Simulation summary

According to r²SCAN, Mg substituting for Sn (site 3 of 5) in Si6GeSn5 (Cm) (1 in 15) has an electronic density of states near the Fermi level (within about 0.4 eV) of 0.115 states/eV per atom.

At the SCAN level, neutral strontium on the platinum site in SrCa₃Pt (Pm3̄m) (40 atoms per supercell, pure elements as reference) (remark: doubtful: it includes the strain energy of another functional's geometry) shows an E_form of 5.05 eV.

At the HSE06 level, the (001) surface of B19 VPt (Pmma) (14.2 Å film) shows an electron work function of 4.87 eV.

At the r²SCAN level, substitutional europium on the lanthanum site in monoclinic LaTaO₄ (P2₁/c) (1 out of 4) shows a computed largest Eg near the Fermi energy of 2.844 eV and a computed electronic gap between occupied and empty levels of 0.847 eV.

At the PBEsol level, a (010) slab of TaVWSi₆ (Fmm2) (15.8 Å thick film) shows an electronic density of states near the Fermi level (within about 0.2 eV) of 0.472 states/eV per atom.

According to HSE06, a (001) slab of SrMgSn (Pnma) (8.7 Å thick film) has an E_vac − E_VBM of 2.60 eV.

According to r²SCAN, the (100) surface of MgLa2Y (I-4m2) (9.9 Å film) has a surface energy per unit area of 0.81 J m-2.

At the r²SCAN level, Hf₄Zr₂C₃N₃ (Pmm2) shows a unit-cell parameter a of 3.258 Å, a b-axis length of 4.603 Å and a c of 9.777 Å.

At the PBEsol+SOC level, substitutional ruthenium on the rhodium site (next to 6 Al and 3 U) in URhAl (P6̄2m) (11.1% Ru-doped) shows an electronic density of states near the Fermi level (within about 0.4 eV) of 1.710 states/eV per atom, a total magnetic moment per cell of 12.83 μ_B, a highest spin magnetic moment among all atomic sites of 1.399 μ_B and a maximum absolute local orbital moment of 1.493 μ_B.

According to PBEsol, substitutional germanium on the phosphorus site in CaCuP (P6₃/mmc) (12.5% Ge-doped) (remark: doubtful: the average over energy may be far from the value at the Fermi level itself, and can even change the other way) has an electronic density of states near the Fermi level (within about 0.4 eV) of 0.153 states/eV per atom.

At the optB88-vdW level, a neutral vacant boron site (site 1 of 2) in TiWB₂ (Amm2) (periodic cell with 28 atoms) shows an electronic density of states near the Fermi level (within about 0.4 eV) of 0.307 states/eV per atom.

At the HSE06 level, a (110) slab of Ru₄PdSi₅ (P4/mmm) (4.1 Å thick film) shows a computed band-gap energy of 0.00 eV.

At the PBEsol level, a (100) slab of ordered CdS₀.₂Se₀.₈ (Immm) (5.9 Å thick film) shows a surface energy per unit area of 0.70 J m-2.

At the r2SCAN+rVV10 level, a (110) slab of half-Heusler NaCdAs (13.8 Å thick film) shows a surface energy per unit area of 0.52 J m-2.

At the r²SCAN level, a (101̄0) slab of TaMo₅ (P3̄m1) (3.9 Å thick film) shows a surface energy per unit area of 3.14 J m-2.

At the PBEsol level, Cd substituting for Al (site 1 of 5) in MgLa2Al7 (P-4m2) (1 in 28) shows an electronic density of states near the Fermi level (within about 0.4 eV) of 0.456 states/eV per atom.

At the rev-vdW-DF2 level, Pb substituting for Au in β-Ti3Au (Pm-3n) (1 in 8) shows an electronic density of states near the Fermi level (within about 0.4 eV) of 1.067 states/eV per atom.

At the rev-vdW-DF2 level, Pt substituting for Ir (9-fold site) in Ir5Sn7 (I4mm) (1 in 15) shows an electronic density of states near the Fermi level (within about 0.4 eV) of 0.367 states/eV per atom.

At the HSE06 level, a (110) slab of double perovskite Ba₂HoNbO₆ (11.9 Å thick film) shows an E_vac − E_CBM of 2.45 eV.

According to r²SCAN, a (100) slab of CeIrGe₃ (I4mm) (8.7 Å thick film) has an electron work function of 4.18 eV.

At the r²SCAN level, a neutral In-on-Au antisite (next to 1 Au, 1 In and 6 Sn) in Au2InSn3 (P-6m2) (36-atom cell) shows an electronic density of states near the Fermi level (within about 0.4 eV) of 0.401 states/eV per atom.

According to r²SCAN, a (100) slab of Pd₄Ag₃Ga (I4/mmm) (8.3 Å thick film) has a surface energy per unit area of 1.25 J m-2.

At the r²SCAN level, neutral palladium on the tellurium site (3-fold site) in Pd₂Te₃ (R3̄m) (Pd-rich limit, 35-atom supercell) shows an E_form of 0.07 eV.

At the r²SCAN level, a (0001) slab of CmCl₃ (P6₃/m) (4.1 Å thick film) shows an E_vac − E_VBM of 8.12 eV.

According to TASK, substitutional cadmium on the mercury site in Cs₂CrHg₂Br₄ (I4/mmm) (1 out of 8) has a total magnetic moment per cell of 16 μ_B and a highest spin magnetic moment among all atomic sites of 3.923 μ_B.

According to PBEsol+DMFT, the (110) surface of Ni2P2O7 (C2/m) (14.9 Å film) (remark: not the ground state) has a maximum long-time d-shell magnetic moment in the paramagnetic phase of 1.912 μ_B and a largest instantaneous d-shell moment m_inst of 1.935 μ_B.

At the PBEsol level, substitutional zirconium on the niobium site in ζ-Nb₂O₅ (1 out of 8) (remark: doubtful: the moment doesn't fit the electron count, so bands are partly filled on this k-mesh) shows a total magnetic moment per cell of 0.565 μ_B and a highest spin magnetic moment among all atomic sites of 0.061 μ_B.

At the r²SCAN level, the (11-20) surface of Zr2Pd3NiAl2 (P3m1) (4.2 Å film) shows a surface energy per unit area of 1.82 J m-2.

At the LDA level, P substituting for O in a sheet of OsTlOCl4 (1 in 4) shows an electronic density of states near the Fermi level (within about 0.4 eV) of 0.504 states/eV per atom.

According to vdW-DF3-opt1, ordered Cd₀.₈Zn₀.₂S₀.₂Te₀.₈ (Imm2) has an average electron effective mass of 0.06 m₀.

At the optB88-vdW level, Sc4PSeS2 (Imma) shows an electronic density of states near the Fermi level (within about 0.4 eV) of 0.491 states/eV per atom.

According to r2SCAN+SOC, Zn₂CuAg (Imma) has an electronic density of states near the Fermi level (within about 0.4 eV) of 0.253 states/eV per atom.